amorphous phase of In-Ga-Zn-O with 1:2:1 cation stoichiometry, O atom (bonded to 3 Ga; 2.64 Å from the defect) at interstitial H (charge +1; as a hydroxyl; nearest metals Ga at 2.5 Å, Ga at 2.5 Å, In at 2.6 Å, Ga at 2.9 Å and Ga at 3.3 Å) by r2SCAN meta-GGA (remark: not checked against measurements; a learned potential made the glass; without the cell's charged background, about 0.2 eV higher per unit of positive charge; with the core hole its sign may differ) => initial-state contribution to the O 1s binding energy shift from the average over O atoms in the defect-free film 0.30 eV, initial-state ΔBE(O 1s) vs. the same atom without the defect 0.10 eV
low-density a-InGaZnO4 (ρ = 5.24 g/cm³), O atom (bonded to 2 Ga and 1 Zn; 3.04 Å from the defect) at an O vacancy holding one H (charge -1; as H on metal; the missing O was bonded to 1 In, 1 Ga and 1 Zn; nearest metals Zn at 1.5 Å, Ga at 1.9 Å, In at 2.2 Å, Zn at 2.7 Å and In at 3.1 Å) by r2SCAN meta-GGA (remark: not checked against measurements; a learned potential made the glass; metals trap two of the electrons, and in HSE06 such forms are almost never as stable as charge +1; without the cell's charged background, about 0.2 eV higher per unit of positive charge; with the core hole its sign may differ) => initial-state contribution to the O 1s binding energy shift from the average over O atoms in the defect-free film 0.13 eV, initial-state ΔBE(O 1s) vs. the same atom without the defect -0.29 eV
a-GaZnO (Ga:Zn = 1:5), O atom (bonded to 4 Zn; 2.79 Å from the defect) at an O vacancy holding one H (charge -1; as H on metal; the missing O was bonded to 1 Ga and 3 Zn; nearest metals Zn at 1.4 Å, Zn at 1.9 Å, Zn at 2.0 Å, Ga at 2.3 Å and Zn at 3.3 Å) by r2SCAN meta-GGA (remark: not checked against measurements; a learned potential made the glass; it may ionize in a larger cell; metals trap two of the electrons, and in HSE06 such forms are almost never as stable as charge +1; without the cell's charged background, about 0.2 eV higher per unit of positive charge; with the core hole its sign may differ) => initial-state contribution to the O 1s binding energy shift from the average over O atoms in the defect-free film 0.28 eV, initial-state ΔBE(O 1s) vs. the same atom without the defect -0.04 eV
amorphous phase of In-Ga-Zn-O with 4:2:3 cation stoichiometry, O atom (bonded to 3 In; to 4 In without the defect; 2.99 Å from the defect) at an O vacancy (charge +2; the missing O was bonded to 2 In, 1 Ga and 1 Zn; nearest metals Ga at 2.1 Å, In at 2.4 Å, In at 2.5 Å, Zn at 2.7 Å and In at 3.0 Å) by r2SCAN meta-GGA (remark: not checked against measurements; a learned potential made the glass; without the cell's charged background, about 0.2 eV higher per unit of positive charge; with the core hole its sign may differ) => initial-state contribution to the O 1s binding energy shift from the average over O atoms in the defect-free film 0.09 eV, initial-state ΔBE(O 1s) vs. the same atom without the defect 0.20 eV